Computed values

Sc4Sb2SiP [P-3m1]
functional: r2SCAN meta-GGA
bulk modulus: 79 GPa

nickel germanide (Ni2Ge) [P-62m], biaxial ε∥ = +2%, (0001) plane
functional: PET-OMat-S (machine-learned potential)
volume: 12 Å³/atom